Simulation summary

r2SCAN meta-GGA predicts that Nd2O7Ru2 (Fd-3m) (without spin polarization) has a formation energy of -2.3 eV per atom.
r2SCAN+U predicts that Ga8O24V7Zn (P-3m1) has a formation energy of -2.2 eV per atom.
r2SCAN meta-GGA gives MnN3Na3Sr (R-3) a formation energy of -0.4 eV per atom.
r2SCAN+U predicts that LiFeSi4O10 (P2/c) has a formation energy of -2.8 eV per atom.
DFT (PBEsol) predicts that GaRu4Zr3 (P4/mmm) has a formation energy of -0.6 eV per atom.
r2SCAN meta-GGA predicts that Cu2Ni7 (P-31m) has a formation energy of 0.0 eV per atom.
r2SCAN meta-GGA gives GaO (Imm2) a formation energy of -1.7 eV per atom.
r2SCAN+rVV10 gives Hg2SbI (P-4m2) (no spin) a formation energy of -0.1 eV per atom.
r2SCAN+rVV10 predicts that CdLi2Sn (Fm-3m) has a formation energy of -0.3 eV per atom.
r2SCAN+rVV10 gives B3LaO10Sr4 (Cm) a formation energy of -3.2 eV per atom.
r2SCAN meta-GGA predicts that CuRuO4 (P21/c) has a formation energy of -0.8 eV per atom.
r2SCAN meta-GGA predicts that Bi3O36Ta12W (P1) has a formation energy of -2.7 eV per atom.